Calculated properties

PET-MAD-S 1.6 (machine-learned potential) gives tetragonal Cd4PbTe5 (I4/mmm, no. 139) a formation energy of -0.42 eV/atom.

LAK predicts that hexagonal Pb2Cr (P6_222, no. 180) (remark: doubtful: it includes the strain energy of another functional's geometry) has a formation energy of 0.43 eV/atom.

vdW-DF2 predicts that tetragonal Cu2Y2Li (P4/mbm, no. 127) (remark: doubtful: it includes the strain energy of another functional's geometry) has a formation energy of -0.23 eV/atom.

DFT (r2SCAN) predicts that SrAg6As2 (P4/mmm) has a formation energy of -0.29 eV/atom.